r²SCAN predicts that Ba3 O1 [C222_1] has a ΔEf of -1.25 eV per atom. r²SCAN predicts that disodium ditungstate [P2_1/c] has a calculated bandgap of 2.75 eV. r2SCAN+rVV10 predicts that Bi3 Cs1 Ti3 [C2/m] has a volume per atom of 27.9 A^3/atom. r2SCAN+rVV10 gives the (21-4) surface of Na4CuSc2In3ZrS12 [P21/m] an E_surf of 0.54 J m-2. r²SCAN predicts that the (21-1) Ce1 O8 Sn3 surface [P2/c] has an E_surf of 1.30 J m-2. r²SCAN gives the (001) surface of NiSeS [Imma] (no spin) an E_surf of 0.52 J m-2. r²SCAN predicts that the (100) ordered Ta1.5Nb0.5Ni surface [Fd-3m] (no spin) has an E_surf of 2.49 J m-2. r²SCAN gives Al8 Ba1 Be4 Cs1 La1 Mg4 N16 Sr1 [I-4] a mass per unit volume of 4.22 g/cc and an atomization energy per atom of 4.99 eV per atom. r²SCAN predicts that Mg1 N2 Ni6 Sn1 [Fm-3m] has a magnetization M of 0.00 μ_B/atom. r²SCAN gives Au1 Ga2 Li1 O4 [P-3m1] a K0 of 154 GPa. r²SCAN gives the (001) Ag1 Ba3 F1 O6 Te1 surface [P2_1/m] an IP of 3.07 eV. r²SCAN predicts that a neutral N vacancy in Zr13Nb3N16 [P-6m2] has a vacancy-induced change in total magnetic moment of 0.00 Bohr magnetons. r2SCAN+U predicts that B2 Fe1 O6 Tl1 [R-3] has a shear modulus G of 69 GPa and a Young's modulus of 182 GPa. HSE06 predicts that Ge1 O4 S1 Y2 [Pbcm] has a magnetization M of 0.00 μ_B/atom. HSE06 predicts that Al3 Cu1 O6 [R-3] has a calculated lowest direct bandgap of 2.78 eV. r²SCAN predicts that N9 W7 [P6_3/mcm] (no spin) has a mass per unit volume of 13.91 g/cc, an atomization energy per atom of 6.63 eV per atom and a DOS at EF of 0.368 per eV per atom. r²SCAN predicts that breithauptite (nickel monoantimonide) [P6_3/mmc] has a ΔEf of -0.26 eV per atom. As measured, it has a formation enthalpy of -66 kJ/mol (hexagonal, 298 K). r²SCAN predicts that YPd4Cu6Au2 [Cm] has a ΔEf of -0.33 eV per atom. r²SCAN gives C1 Cl1 N3 Y2 [Cmmm] a mass per unit volume of 4.05 g/cc, a decomposition energy ΔEd (compound minus competing phases) of -15 meV atom⁻¹ and an atomization energy per atom of 6.08 eV per atom. PET-MAD gives the (21-1) Hf1 Nb1 O4 surface [P2_1/c] a non-dissociative NH3 adsorption energy for structures optimised and evaluated with a machine-learning interatomic potential of -1.31 eV. HSE06 gives ScRhTe [P63mc] a calculated bandgap of 0.54 eV. r²SCAN predicts that the (100) Sc1 Ti1 W2 surface [Fm-3m] (remark: perhaps lowered by a distortion) has an E_surf of 1.47 J m-2. r²SCAN predicts that Hg1 S2 Se2 W2 [R-3m] has a volume per atom of 21.5 A^3/atom. r²SCAN gives Mg10Ga2O13 [P-1] (no spin) a ΔEf of -2.77 eV per atom.